First-principles data

Calculations on one Ne atom in amorphous silicon oxycarbide with 9% C and no H (modelled as Si42C10O64) with PBE0-D3(BJ) on r2SCAN+rVV10 geometries (remark: not checked against measurements; the glass is a bond-switching model; in some cells the top is approximate, as no saddle converged) yield a barrier to permeation (highest point of the easiest path through the glass, relative to the free gas, median over 5 cells) of 0.25 eV and a barrier to diffusion (highest point of the easiest path through the glass, relative to the lowest site, median over 5 cells) of 0.34 eV.
Calculations on MoO2Cl2 adsorbed on a full inhibitor layer of bis(dimethylamino)dimethylsilane (bound by SiMe2(NMe2)2 + 2 H* → SiC4H13N* + C2H7N; 2.0 per nm²), less one molecule per cell, on amorphous WO3 with 4.1 × 10¹⁴ OH/cm² (model of W native oxide) (1.46 nm² supercell, gas pressure 10 Pa) with transition-state theory on HSE06-D3(BJ)//r2SCAN+rVV10 (remark: not checked against measurements; one patch of a glass that a learned potential made; with estimated vibrations) yield a log10 of the equilibrium fractional coverage by the intact molecule, ignoring reactions (400 °C) of -3.1.
Calculations on the gas-phase dissociative ionization e⁻ + Ru(dmae) → Ru + dmae⁺ (rearranged) + 2 e⁻ (dmae: 2-dimethylaminoethoxo) with ωB97M-V//ωB97X-D3(BJ) (remark: not checked against measurements; a ground state's spin is unsure; an atom's spin-orbit lowering may be too small) yield a thermochemical threshold energy at 0 K of 8.23 eV.
With LC-ωPBE-D3(BJ)/SMD//B3LYP-D4, we obtain for the aqueous cleavage of the Hf-N bond of Hf(OH)3-NHHf(OH)3 (a cluster model of the oxidised surface of a nitride of Hf) by HF with H3O⁺ (3 further explicit waters, etchant at 1 mol/L, its parts already together, a path on which the metal first binds the new group) (remark: this method missed its lab check; no saddle was found, so a constrained structure stands in for it; includes the metal's uptake of water; the metal may hold too few waters; forms with a further bridge, which can be much lower, were left out) a Gibbs energy of the second transition state relative to the separated reactants (Hf-N breaks, 25 °C) of -179.3 kJ/mol.
Calculations on substitutional Ti on the Ta site in amorphous Ru37Ta37N26 (sample mean, one value per site) with PBEsol on r2SCAN geometries (remark: not checked against measurements; a learned potential made the glass; only 2 sites gave a value; sites were chosen for an easy hop of the host's atom) yield a binding energy to a neighbouring Ta vacancy (positive if they attract) of -0.07 eV, a barrier to hop into a neighbouring Ta vacancy of 1.13 eV and an activation energy of the vacancy hop relative to Ta's own (barrier difference less binding) of -0.36 eV.
With PBEsol (partly with r2SCAN force constants) + T-matrix, we obtain for C incorporated on the As sublattice (C_As) in cubic AlAs (net charge -1 e) (remark: not checked against measurements; the defect's scattering is probably a little low; a weak resonance can come from the cell's size) a resonant phonon-scattering frequency of 4.2 THz.
With RPBE//r2SCAN+rVV10, we obtain for the removal of one surface atom as SiF4(g) on fluorine-modified β-Si3N4(10-10), obtained from the clean surface by replacing 2.3 N/nm² with 3 F apiece (1.32 nm² supercell) (remark: not checked against measurements; a rebuilt layer, which a real surface needn't reach; an upper bound) a removal energy (at the easiest site found, with any ligands taken from the surface) of 7.74 eV.
Calculations on InMe3 adsorbed on Ru(0001), with a full layer of H in fcc hollows (associative (non-dissociative) adsorption at 0.99 nm⁻²) with r2SCAN+rVV10 yield a shortest nonbonded distance from adsorbate In to surface Ru of 3.74 Å and a largest change in In-C bond length on adsorption of 0.014 Å.
With B3LYP-D4/C-PCM, we obtain for the first intermediate in the aqueous cleavage of the Si-N bond of Si(NH2)F2-N(SiH3)2 (a cluster model of silicon nitride) by HF with H3O⁺ (3 further explicit waters, etchant at 1 mol/L, its parts already together, associative path; at this point: adduct) a Si-N distance (bond to the leaving group) of 1.721 Å.
Calculations on Mg-doped monoclinic ZrO2 (P21/c) with Mg on 6.25% of cation sites and charge-compensating vacancies on 3.12% of O sites (epitaxial constraint: polar phase (001), biaxial strain 0%, orientation of lowest energy for this phase, 1 SQS, Zr30Mg2O62) with r2SCAN+rVV10 (remark: not checked against measurements) yield a mean static permittivity (at fixed strain) of 18.7, a static permittivity normal to the film (at fixed strain, with its long axis along the film's normal and its twofold axis in the film's plane) of 16.2, a mean optical permittivity of 4.74, a lowest principal static permittivity (at fixed strain) of 16.1, a middle principal static permittivity (at fixed strain) of 20.0 and a highest principal static permittivity (at fixed strain) of 20.2.
Calculations on oxygen-deficient antipolar Pbca Hf0.5Zr0.5O2 with cation fractions of 3.12% Al and 3.12% Y compensated by vacancies at 1.56% of the oxygen positions (fully relaxed, single Hf15Zr15AlYO63 SQS) with HSE06 on r2SCAN+rVV10 geometries (remark: not checked against measurements) yield a highest filled level relative to the polar Pca21 phase's (aligned at the anions) of -0.12 eV and a lowest empty level relative to the polar Pca21 phase's (aligned at the anions) of 0.02 eV.
With harmonic transition-state theory on r2SCAN+rVV10//rev-vdW-DF2, we obtain for the reaction Rh(acac)3* → Rh(CH3C(O)CHC(CH2)O)(acac)2* + H* on Rh(111) precovered with 5.7 CO per nm² (1.57 nm² cell, acac: acetylacetonate) (remark: the same calculation in rev-vdW-DF2 missed its lab check on clean surfaces' barriers; the slab's lower magnetic state isn't used; may be too fast, as any rise to the separated fragments isn't counted) a log10 of the forward rate constant in s⁻¹ (200 °C) of 10.8, a log10 of the forward rate constant in s⁻¹ (300 °C) of 11.2 and a log10 of the forward rate constant in s⁻¹ (400 °C) of 11.5.
Calculations on an O atom (bonded to 1 In, 2 Ga and 1 Zn; 3.44 Å from the defect) at interstitial H (charge +1; as a hydroxyl; nearest metals Ga at 2.4 Å, Ga at 2.6 Å, In at 2.7 Å, In at 2.8 Å and Ga at 2.9 Å) in amorphous InGaZnO4 (cooled at 270 K/ps) with LAK on r2SCAN geometries (remark: such values missed their lab check; a learned potential made the glass; the sign means little, as η is near 1) yield a quadrupole coupling C_Q of ¹⁷O of 0.93 MHz.
Calculations on the reaction Al(CH3)Cl* → Al(CH3)* + Cl* on Al-terminated Al3Ta(110) with optB88-vdW//rev-vdW-DF2 (remark: the same calculation in rev-vdW-DF2 missed its lab check; the top lies below the separated reactants or products) yield an activation barrier from the adsorbed reactant of 0.36 eV.
Calculations on the reaction O-H* + HfCp(NMe2)3 → O-Hf(C5H5)(NMe2)2* + HNMe2 (HfCp(NMe2)3 = (cyclopentadienyl)tris(dimethylamido)hafnium) at a full inhibitor layer of pivalic acid (bound by tBuCOOH + OH* → C5H9O2* + H2O; 2.8 per nm²) on amorphous SiO2 with 4.1 OH/nm² (1.45 nm² supercell, gas pressure 10 Pa) with transition-state theory on rev-vdW-DF2//r2SCAN+rVV10 (remark: not checked against measurements; a spectator ligand has slipped on or left its metal; one patch of a glass that a learned potential made; the slab has a lower form; with estimated vibrations) yield a log10 of the net rate per site in s⁻¹, ignoring competing reactions (150 °C) of -16.6, a log10 of the net rate per site in s⁻¹, ignoring competing reactions (250 °C) of -14.6 and a log10 of the net rate per site in s⁻¹, ignoring competing reactions (350 °C) of -13.2.
Calculations on Zn incorporated on the Zr sublattice (Zn_Zr) in triclinic ordered Hf0.5Zr0.5O2 (space group P-1) (atomically ordered alloy, each species in equilibrium with its pure elemental phase) with HSE06 (remark: a hybrid suits this metal reservoir poorly; not checked against measurements) yield a formation energy with Fermi level in mid gap of 7.68 eV, a most stable charge with Fermi level in mid gap of -2 e, a formation energy with Fermi level at valence band top (charge 0) of 10.37 eV and a formation energy with Fermi level at valence band top (charge -2) of 13.13 eV.
Calculations on gaseous GeH2(NH3) (name: amminedihydridogermanium) with ωB97M-V without VV10//ωB97X-D3(BJ) yield a dipole moment of 4.73 D.
Calculations on the reaction Hacac → acac* + H* (by O-H scission; Hacac = acetylacetone (enol)) on bare W(110) surface (1.13 nm² supercell, gas pressure 10 Pa) with transition-state theory on optB88-vdW//r2SCAN+rVV10 (remark: r2SCAN+rVV10 missed its lab check on sticking probabilities; with estimated vibrations) yield a log10 of the rate constant of the reaction from the adsorbed state in s⁻¹ (250 °C) of 6.5.
With harmonic transition-state theory on RPBE//rev-vdW-DF2, we obtain for cyclo[CH2CH2CH2CH2CH]_ads → cyclo[CH2CH2CH2CHCH]_ads + H_ads at the Al/Ni-terminated NiAl(110) surface a log10 of the forward rate constant in s⁻¹ (200 °C) of 7.2, a log10 of the forward rate constant in s⁻¹ (300 °C) of 8.1, a log10 of the forward rate constant in s⁻¹ (400 °C) of 8.9 and a log10 of the backward rate constant in s⁻¹ (300 °C, per site at unit coverages) of 4.7.
With r2SCAN, we obtain for a Ga atom (bonded to 5 O; 3.30 Å from the defect) at an O vacancy holding two H (charge 0; as two H on metals; the missing O was bonded to 2 Ga and 2 Zn; nearest metals Zn at 1.8 Å, Ga at 2.0 Å, Ga at 2.1 Å, Zn at 2.3 Å and Ga at 3.3 Å) in amorphous Ga-Zn oxide (Ga:Zn = 5:1) (remark: not checked against measurements; a learned potential made the glass; with the core hole its sign may differ) an initial-state Ga 1s binding-energy shift (relative to its element's mean in the defect-free film) of -0.08 eV and an initial-state Ga 1s binding-energy shift (relative to the same atom without the defect) of 0.17 eV.
With ωB97X-D3(BJ), we obtain for the reactant complex of the gas-phase ligand exchange SiH(CH3)3 + AlH3 → SiH2(CH3)2 + AlH2(CH3) (singlet) a Si-C distance (bond that the reaction breaks) of 1.86 Å, a Si-C Mayer bond order (bond that the reaction breaks) of 1.15, a Al-H distance (bond that the reaction breaks) of 1.60 Å, a Al-H Mayer bond order (bond that the reaction breaks) of 0.93, a Si-H distance (bond that the reaction forms) of 3.14 Å and a Si-H Mayer bond order (bond that the reaction forms) of 0.02.
With transition-state theory on r2SCAN+rVV10, we obtain for the reaction O-H* + Hf(NMe2)4 → O-Hf(NMe2)3* + HNMe2 (Hf(NMe2)4 = tetrakis(dimethylamido)hafnium) at a full inhibitor layer of acetylacetone (enol) (bound by Hacac + OH* → C5H7O2* + H2O; 2.0 per nm²), less one molecule per cell, on amorphous TiO2 with 4.1 OH/nm² (1.46 nm² supercell, gas pressure 10 Pa) (remark: not checked against measurements; one patch of a glass that a learned potential made; with estimated vibrations) a Arrhenius activation energy of the reaction from the adsorbed state (250 °C) of 0.52 eV, a log10 of the prefactor of the reaction from the adsorbed state in s⁻¹ (250 °C) of 13.1, a log10 of the rate constant of the reaction from the adsorbed state in s⁻¹ (250 °C) of 8.1, a log10 of the reverse rate constant in s⁻¹ (250 °C) of 1.4 and a log10 of the reaction probability per collision (250 °C) of -0.1.
Calculations on the gas-phase dissociative electron attachment e⁻ + SiH3(OSiMe3) → SiH3 + OSiMe3⁻ with ωB97M-V//ωB97X-D3(BJ) (remark: not checked against measurements) yield a thermochemical threshold energy at 0 K of 2.61 eV.
With PBEsol, we obtain for In on a lattice site (In_Ag) in fcc Ag (remark: this method missed its lab check) a change in formation energy at a hydrostatic volume change of -1.5% of 52 meV, a change in formation energy at a hydrostatic volume change of +1.5% of -49 meV, a change in formation energy at -2% biaxial strain in the (111) plane of 72 meV, a change in formation energy at +2% biaxial strain in the (111) plane of -70 meV, a change in formation energy at -1% strain under uniaxial stress along [100] of 5 meV and a change in formation energy at +1% strain under uniaxial stress along [100] of -6 meV.